Computed values

MgLa₃O [Pmmm, No. 47] / GGA-PBEsol / density of states within about 0.2 eV of the Fermi energy 1.030 states/eV per atom / isotropic shear modulus μ (Hill approximation) 25.39 GPa / polycrystalline Young's modulus (Hill) 64.48 GPa / ν_H 0.270 / polycrystalline longitudinal elastic wave velocity v_l 3.735 km s⁻¹ / shear sound speed (polycrystalline) 2.096 km s⁻¹
Ti₅Cr [Cmmm, No. 65], +4.5% shear, axes [001] and [010] / WC / density of states within about 0.2 eV of the Fermi energy 1.296 states/eV per atom
CaCrO₂ [P4/mmm, No. 123] / optB88-vdW (remark: not the ground state) / density of states within about 0.2 eV of the Fermi energy 0.589 states/eV per atom / mean Fermi velocity ⟨v_F⟩ 2.430 10⁵ m/s / maximum local spin moment 2.680 μB
ReMo2S3Se3 [P3m1] / rev-vdW-DF2 / density of states within about 0.2 eV of the Fermi energy 0.396 states/eV per atom